Calculated properties

Li2CaAg2P2 [R-3m]
functional: PET-OMAD-S (machine-learned potential)
C44: 21.55 GPa
Voigt-Reuss-Hill Poisson ratio ν_VRH: 0.280
aggregate compressional wave velocity VP: 4.653 km s⁻¹
transverse wave speed cT in a polycrystalline solid: 2.571 km s⁻¹
Debye temperature from elastic constants: 332.7 K

LaPdP [P6_3/mmc, #194]
functional: PET-OMAD-S (machine-learned potential)
C44: 41.33 GPa
Voigt-Reuss-Hill Poisson ratio ν_VRH: 0.318
aggregate compressional wave velocity VP: 4.756 km s⁻¹
transverse wave speed cT in a polycrystalline solid: 2.455 km s⁻¹
Debye temperature from elastic constants: 299.6 K